DFT results

1. Zr3S3Se2Te [Cm], free-standing 2D crystal, 2 layers: r2SCAN+D3(BJ) (remark: doubtful) valence band maximum below the vacuum level 5.38 eV
2. Nb2TaC3 [C2/m]: HSE electronic DOS in a window of about ±0.4 eV centered on the Fermi energy 0.272 states/eV per atom
3. HfSTe [P21/m]: sX-LDA calculated highest occupied to lowest unoccupied eigenvalue gap 0.000 eV
4. Sc2InN [P63/mmc], (10-10) surface, 11.2 Å film: r²SCAN electronic DOS in a window of about ±0.2 eV centered on the Fermi energy 0.627 states/eV per atom
5. Al3RuHf2 [R-3m], Al_Hf^{0} center, 24-atom cell: LDA electronic DOS in a window of about ±0.4 eV centered on the Fermi energy 0.736 states/eV per atom
6. Co5NiGa6 [Cmmm], (010) surface, 12.0 Å film: SOGGA calculated E_gap 0.00 eV
7. Ga3Co2Ti3 [P31m], V_Co^{0} center, 24-atom cell: LDA electronic DOS in a window of about ±0.4 eV centered on the Fermi energy 0.673 states/eV per atom
8. Cu2AgPd3 [P4/mmm], Cu_Pd^{0} center (8-fold site), 24-atom cell, from the pure elements: AM05 (remark: doubtful: it includes the strain energy of another functional's geometry) defect formation enthalpy ΔH_f 0.03 eV
9. In6PAs2Sb3 [P1], Pb_In center (site 5 of 6), 1 in 12: r²SCAN (remark: doubtful) ΔE_sub 1.10 eV
10. Bi2Ca2Te3SeBr2 [Cm]: r2SCAN+D3(BJ) (remark: doubtful: it includes the strain energy of another functional's geometry) E_mix (ref. CaBiSe2Br and CaBiTe2Br, both C2/m) 1.624 meV per atom
11. FeAs2O [Pmc21], O_i^{0} center, 32-atom cell: r2SCAN+rVV10 net magnetic moment of the simulation cell (spin only) 0.000 μB, max. atomic spin moment m_s 3.317 μB
12. Cu2AgPt [I4/mmm]: r2SCAN+SOC electronic DOS in a window of about ±0.2 eV centered on the Fermi energy 0.275 states/eV per atom, mean Fermi velocity ⟨v_F⟩ 8.437 10⁵ m/s